Simulation summary

DFT-PBE run on Cu3Au-type VPt3, (111) surface plane, film 6.8 angstroms in thickness finished: avg. NN distance rNN = 2.705 Å, z_max − z_min of the slab's atomic positions = 4.478 Å, shortest interatomic distance = 2.694 Å
DFT-PBE run on C54 TiSi2 (space group Fddd), (001) surface, 6.4 Å film finished: avg. NN distance rNN = 2.540 Å, z_max − z_min of the slab's atomic positions = 4.317 Å, shortest interatomic distance = 2.518 Å
DFT-PBEsol run on CsCNS (space group Pnma), (100) surface plane, film 7.9 angstroms in thickness finished: avg. NN distance rNN = 1.784 Å, z_max − z_min of the slab's atomic positions = 7.500 Å, shortest interatomic distance = 1.191 Å
PBE+D3(BJ) run on SbPO4 (space group P21/m), atomically thin sheet, 2 monolayers finished: avg. NN distance rNN = 1.628 Å, geometric thickness (center to center of the outermost atoms) = 8.280 Å, avg. interlayer spacing = 5.144 Å
PBE+D3(BJ) run on Hf2TiS6 (space group C2/m), atomically thin sheet, 1-layer finished: avg. NN distance rNN = 2.476 Å, geometric thickness (center to center of the outermost atoms) = 2.961 Å, unit-cell edge length a = 3.540 Å, unit cell dimension b = 18.36 Å
DFT-PBEsol run on FePt2Ni (space group Pmmm), (110) surface plane, film 6.5 angstroms in thickness finished: avg. NN distance rNN = 2.579 Å, z_max − z_min of the slab's atomic positions = 4.258 Å, shortest interatomic distance = 2.561 Å
DFT-PBE run on Ag2In (space group R-3m), (11-20) surface plane, film 4.7 angstroms in thickness finished: avg. NN distance rNN = 2.852 Å, z_max − z_min of the slab's atomic positions = 3.950 Å, shortest interatomic distance = 2.778 Å
DFT-PBEsol run on Ga2Al3Sb5 (space group C2), (100) surface, 4.8 Å film finished: avg. NN distance rNN = 2.770 Å, z_max − z_min of the slab's atomic positions = 4.061 Å, shortest interatomic distance = 2.714 Å